Within HSE06, a B dopant on a S site in 1T-HfS$_2$ [P-3m1] is found to have a nearest-neighbor B-S distance (charge state +5) of 1.82 Å, a distance of the B atom from the lattice site, charge +5 of 2.90 Å, a nearest-neighbor B-S distance (charge state +3) of 1.93 Å, a distance of the B atom from the lattice site, charge +3 of 2.30 Å, a nearest-neighbor B-S distance (charge state +1) of 1.92 Å and a distance of the B atom from the lattice site, charge +1 of 1.96 Å.